How well do first-principles methods describe La3CuSnSe7 (P63)?

Lattice constant a: calculated: r2SCAN 10.77 Å; HSE06 10.77 Å | expt.: 10.721 Å (hexagonal)
Lattice constant c: calculated: HSE06 6.326 Å; r2SCAN 6.371 Å | expt.: 6.277 Å (hexagonal)
Density: calculated: HSE06 6.018 g/cm³; r²SCAN+rVV10 6.09 g/cm³; r2SCAN 5.973 g/cm³ | expt.: 6.1208 g/cm³ (hexagonal, calculated from X-ray cell)